Simulation summary

formula & symmetry & case & method & remark & result \\
\hline
BaLaFeO4 & I4mm & (100) surface, 9.4 Å film & DFT (PBEsol) & - & work function 3.0 eV \\
Ga$_{4}$NP$_{2}$As & Cm & P-site O (O$_{P}$) (site 2 of 2), 1 in 8 & HSE06 hybrid DFT & doubtful: it includes the strain energy of another functional's geometry & substitution energy -0.8 eV \\
CdTa$_{5}$Se$_{12}$ & P31m & far pair & rVV10 & doubtful: the cells may differ in a second way, such as a distortion that only some of them made, so their differences needn't come from the stated change & interaction energy of the pair (negative for attraction) -0.380 eV \\
MnNbLaGe$_{2}$(100) & I$\bar{4}$m2 & 8.1 Å film & PET-OMat-S (machine-learned potential) & - & surface energy 1.5 J/m² \\
Sc5BiTe4 & Immm & neutral N interstitial, 30-atom cell, from the pure elements & DFT (PBEsol) & - & defect formation energy -1.7 eV \\
La2Cu2AlGa5 & Amm2 & - & MACE-MPA-0 (machine-learned potential) & - & shear modulus (Hill average) 42.14 GPa; Young's modulus (Hill average) 105.7 GPa; highest zone-centre vibration of the computed cell 285.8 cm⁻¹; energy of mixing from LaCuGa3 and LaCuAl3 in the I4mm structure 11.85 meV/atom; Poisson's ratio (Hill average) 0.254; longitudinal speed of sound in a polycrystal 4.402 km/s \\
ordered In$_{0.6}$Al$_{0.4}$Sb(100) & I$\bar{4}$m2 & 6.8 Å film & HSE06 hybrid DFT & - & calculated smallest direct gap 1.040 eV \\
Co2ZnGe & P4/mmm & Pd substituting for Co, 1 in 16 & MACE-MPA-0 (machine-learned potential) & - & substitution energy -0.2 eV \\
MnTlCs$_{2}$Cl$_{6}$ & - & (110) film, about 8 Å thick (on the ordered crystal's own axes) & r2SCAN meta-GGA & - & ionization potential 6.0 eV \\
PtTi$_{2}$SiGe & Pmc2$_{1}$ & - & r2SCAN+SOC & - & volume 15 Å³ per atom \\
rocksalt zirconium carbide & Fm$\bar{3}$m & Zr-site Mn (Mn$_{Zr}$), 1 in 16 & r2SCAN+rVV10 & - & density of states within about 0.4 eV of the Fermi level 0.141 states/eV per atom; spin polarisation near the Fermi level 4.56 %; net spin moment of the cell 2.821 μB; largest spin moment on one atom 3.115 μB \\
LaIrAl2 & R3m & Co substituting for Ir, 1 in 16 & DFT (PBEsol) & - & density of states within about 0.4 eV of the Fermi level 0.669 states/eV per atom \\
SrYO4 & C2/m & - & DFT (PBEsol) & - & bulk modulus 71 GPa \\
ordered MoSe$_{1.25}$Te$_{0.75}$ & Pm & - & r2SCAN+rVV10 & - & lattice constant a 5.857 Å; lattice constant b 3.391 Å; lattice constant c 13.65 Å \\
6R-CaSi2 & R-3m & (11-20) surface, 7.7 Å film & DFT (PBEsol) & - & density of states within about 0.2 eV of the Fermi level 0.328 states/eV per atom \\
In$_{8}$Au$_{7}$AgHf$_{8}$ & P$\bar{4}$m2 & far pair & r2SCAN+SOC & doubtful: it includes the strain energy of another functional's geometry & interaction energy of the pair (negative for attraction) -0.003 eV \\